Computed values

compound & symmetry & system & method & calculated widest band gap in the vicinity of the Fermi level [eV] & calculated energy gap between occupied and unoccupied states [eV] \\
\hline
trigonal ordered In0.25Al0.75P0.25As0.75 & P3m1, #156 & neutral Al_{In}, 32-atom cell & HSE & 1.975 & 1.975 \\